Simulation summary

SnHgS2 in R-3m, no. 166; MACE-MPA-0 (machine-learned potential); E_f: -0.26 eV per atom
Ga4N2PAs in I-42m; r2SCAN+SOC; E_f: -0.27 eV per atom
Cu2GaFeTe4 in I-4, no. 82; GGA-PBEsol; E_f: -0.07 eV per atom
LiNaO in P4/nmm, no. 129; SevenNet-l3i5+D3(BJ) (machine-learned potential); E_f: -1.32 eV per atom
Ti5MoN6 in P-62m, no. 189; BEEF-vdW; E_f: -1.23 eV per atom
Y3ScHf4Ag4 in Cm, no. 8; r2SCAN meta-GGA; E_f: -0.11 eV per atom
ordered Rb0.5Na0.5TlSi in P4mm, no. 99; BEEF-vdW; E_f: 0.28 eV per atom
ZnGa6SnN8 in P-42m, no. 111; PET-OMat-S (machine-learned potential); E_f: -0.35 eV per atom